Computed values

When AgLaSTe [P2$_{1}$/c] (+1.6% biaxial strain in the (010) plane) is calculated with DFT (PBE), the a-axis length is 6.823 angstrom, the b lattice parameter is 7.774 angstrom, the c-axis lattice parameter is 7.916 angstrom, the volumetric mass density is 6.455 g/cc, the mean nearest-neighbour (NN) spacing is 2.707 angstrom and the shortest bond length from La to its first coordination sphere is 2.964 angstrom.

When AsFZn$_{2}$ [R3m] (at 2 GPa) is calculated with DFT (PBE), the a-axis length is 4.196 angstrom, the volumetric mass density is 5.600 g/cc, the mean nearest-neighbour (NN) spacing is 2.250 angstrom and the mean Zn-site bond distance (CN = 4) is 2.401 angstrom.

When ordered CuGa$_{0.5}$Al$_{0.5}$O$_{2}$ [P2/m] (at 2.5 GPa) is calculated with DFT (PBE), the a-axis length is 5.090 angstrom, the b lattice parameter is 2.929 angstrom, the c-axis lattice parameter is 5.973 angstrom, the volumetric mass density is 5.596 g/cc, the mean nearest-neighbour (NN) spacing is 1.892 angstrom and the shortest bond length from O to its first coordination sphere is 1.867 angstrom.

When ordered PtS$_{0.5}$Se$_{1.5}$ [P2/m] is calculated with r2SCAN+D3(BJ), the a-axis length is 8.237 angstrom, the b lattice parameter is 3.680 angstrom, the c-axis lattice parameter is 8.294 angstrom, the volumetric mass density is 8.863 g/cc, the mean nearest-neighbour (NN) spacing is 2.459 angstrom and the conventional unit cell angle β is 100.8 degrees.